First-principles data

Formula; Space group; System; Theory; Remark; Formation energy [eV atom⁻¹]
CoIn2; P4/mmm; -; r2SCAN; -; 0.03
VGe2; I4/mmm, No. 139; -; r2SCAN; -; -0.08
BaCrNiAs2; I-4m2; -; SevenNet-0 (machine-learned potential); doubtful: it relaxed to a cell whose proportions differ from the given one's by over 8%; -0.63
Zr4TaWAu2; Pmma, No. 51; (2+2) SL; PBEsol; -; -0.28
NbIr3; P63/mmc, No. 194; -; LDA; doubtful: it includes the strain energy of another functional's geometry; -0.61
Nb2NiPt; P2/m, No. 10; (4+4) SL; PBEsol; -; -0.40
TiTaRuNi3; R3m, No. 160; -; BEEF-vdW; doubtful: it includes the strain energy of another functional's geometry; -0.24
ordered Mo0.5W0.5Pt2Co; C2/m, No. 12; (2+2) SL; r2SCAN; doubtful: it includes the strain energy of another functional's geometry; -0.15